First-principles data

hexagonal VN (vanadium nitride) in P-6m2, one H atom captured by the N monovacancy, H coordinated by 6 V and 8 N by DFT-r2SCAN => shortest H-V distance 2.10 Å, shortest H-N distance 2.62 Å, distance of H from the nearest ideal N site (a vacated one) 0.00 Å
trigonal V2N (divanadium nitride) in P-31m, diffusion of interstitial H, highest TS for 2D diffusion in the (001) plane, H coordination: 3 V by DFT-r2SCAN => shortest H-V distance 1.64 Å, distance of H from the nearest ideal V site 1.46 Å, length of H's hop 1.58 Å